- monoclinic AlLaSiS5 [P2_1/c]: r²SCAN+rVV10 ΔEf -1.48 eV per atom